DFT results

NbPd3Zn2 (P4/mmm), Ta-for-Nb substitution (Ta_{Nb}), 1 in 4 by N12 => density of states within about 0.4 eV of the Fermi energy 0.422 states/eV per atom
MgZr2Ir3 (P4/mmm), Ni-for-Ir substitution (Ni_{Ir}) (next to 6 Ir, 4 Mg and 4 Zr), 1 in 12 by optB88-vdW => density of states within about 0.4 eV of the Fermi energy 0.567 states/eV per atom
IrRh4Al5 (P4/mmm), neutral H interstitial, 40-atom cell by BEEF-vdW => density of states within about 0.4 eV of the Fermi energy 0.356 states/eV per atom
SrYPt2P2 (P-3m1), Se-for-P substitution (Se_{P}), 1 in 8 by r2SCAN+SOC => density of states within about 0.4 eV of the Fermi energy 0.275 states/eV per atom
CaYAu2Ga4 (Amm2) by BEEF-vdW => density of states within about 0.4 eV of the Fermi energy 0.303 states/eV per atom
Nb4O5 (P4_2/nmc), Ru-for-Nb substitution (Ru_{Nb}), 1 in 16 by HSE06 => density of states within about 0.4 eV of the Fermi energy 0.141 states/eV per atom
HfZr3S6 (C2/m), Se substituting for S (site 2 of 2), 1 in 18 by AM05 (remark: doubtful: the cells may differ in a second way, such as a distortion that only some of them made, so their differences needn't come from the stated change) => density of states within about 0.4 eV of the Fermi energy 0.353 states/eV per atom
CrRh3 (P-6m2), Cu-for-Rh substitution (Cu_{Rh}) (next to 3 Cr and 9 Rh), 1 in 27 by PBEsol => density of states within about 0.4 eV of the Fermi energy 1.116 states/eV per atom
W2FeB2 (P4/mbm), Cu-for-Fe substitution (Cu_{Fe}), 1 in 6 by optB88-vdW => density of states within about 0.4 eV of the Fermi energy 0.529 states/eV per atom, spin polarization near the Fermi level -26.13 %, net spin magnetic moment per cell 8.199 μ_B, highest spin moment of any atom 1.581 μ_B
HfCrP (P-62m) by HSE03 => density of states within about 0.4 eV of the Fermi energy 0.503 states/eV per atom
CaRuB (P4/nmm) by HISS => density of states within about 0.4 eV of the Fermi energy 0.326 states/eV per atom
CsFeF3 (Pm-3m) by r²SCAN (remark: doubtful: the run may have ended in a false, metastable or unconverged electronic or spin state) => density of states within about 0.4 eV of the Fermi energy 0.491 states/eV per atom
Heusler FeCo2Ga by OFR2 => density of states within about 0.4 eV of the Fermi energy 0.371 states/eV per atom, spin polarization near the Fermi level 15.91 %, highest spin moment of any atom 2.780 μ_B
TiIr2In (P4/mmm), neutral N interstitial (N_{i}), 32-atom cell by LDA => density of states within about 0.4 eV of the Fermi energy 0.446 states/eV per atom
Ta3Mo3C4N2 (P2) by LDA => density of states within about 0.4 eV of the Fermi energy 0.350 states/eV per atom
Sr2Ca2Pt2Pd (R3m) by HSE06 => density of states within about 0.4 eV of the Fermi energy 0.271 states/eV per atom, Hill shear modulus 20.85 GPa, E_VRH 54.29 GPa, highest phonon frequency at q = 0 for the cell used in the calculation 180.4 1/cm, mixing energy relative to Ca4Pt2Pd and Sr4Pt2Pd in the R-3m structure 23.17 meV per atom, ν_VRH 0.302
Ba3SrSi8 (P-3m1) by LDA => density of states within about 0.4 eV of the Fermi energy 0.303 states/eV per atom, mixing energy relative to BaSi2 and SrSi2 in the P-3m1 structure 3.159 meV per atom
InBi (P4/nmm), Lu-for-In substitution (Lu_{In}), 6.25% Lu by HSE06 => density of states within about 0.4 eV of the Fermi energy 0.262 states/eV per atom
Hf2TiPt2Ni2As4 (Pm) by PBEsol => density of states within about 0.4 eV of the Fermi energy 0.359 states/eV per atom
Fe2Ga2S5, In substituting for Fe in a sheet, 1 in 8 by r²SCAN (remark: not the ground state; doubtful: the cells may be in different spin or electronic states, so their differences needn't come from the stated change) => density of states within about 0.4 eV of the Fermi energy 0.276 states/eV per atom
NbWS3Se (P3m1), P-for-Se substitution (P_{Se}) (site 1 of 2), 25% P by GFN1-xTB (tight binding) (remark: doubtful: it relaxed to a cell whose proportions differ from the given one's by over 8%) => density of states within about 0.4 eV of the Fermi energy 0.643 states/eV per atom
Ca3Ir2Si4 (C2/m), Ta-for-Ca substitution (Ta_{Ca}) (8-fold site), 1 in 9 by LDA => density of states within about 0.4 eV of the Fermi energy 0.437 states/eV per atom
NbIr3 (Pm-3m) by HSE06 => density of states within about 0.4 eV of the Fermi energy 0.258 states/eV per atom
GaAl3N2As2 (Pm), Sn-for-Al substitution (Sn_{Al}) (site 1 of 3), 1 in 12 by PBEsol => density of states within about 0.4 eV of the Fermi energy 0.105 states/eV per atom
Hf3Ir5B2 (P4/mbm) by LDA => density of states within about 0.4 eV of the Fermi energy 0.332 states/eV per atom
CoAlSi (P21/m), neutral Co-on-Si antisite, 36-atom cell by r²SCAN (remark: doubtful: the average over energy may be far from the value at the Fermi level itself, and can even change the other way) => density of states within about 0.4 eV of the Fermi energy 0.443 states/eV per atom
CsCl-type RuSi (Pm-3m), Ag-for-Ru substitution (Ag_{Ru}), 1 in 16 by r²SCAN => density of states within about 0.4 eV of the Fermi energy 0.253 states/eV per atom
Ca2HfPt7P3 (I-4m2) by v2-sregTM => density of states within about 0.4 eV of the Fermi energy 0.329 states/eV per atom
La2Ir4InGa3 (P-4m2), Ru substituting for Ir (site 1 of 3), 25% Ru by SCAN => density of states within about 0.4 eV of the Fermi energy 0.494 states/eV per atom
AgCuAu2Sn2 (Cmme) by PBEsol => density of states within about 0.4 eV of the Fermi energy 0.320 states/eV per atom
YSi3 (I4/mmm), Bi-for-Y substitution (Bi_{Y}) (12-fold site), 1 in 8 by r2SCAN+D3(BJ) => density of states within about 0.4 eV of the Fermi energy 0.355 states/eV per atom
ScInTiZnN (Pmmm) by LDA => density of states within about 0.4 eV of the Fermi energy 0.666 states/eV per atom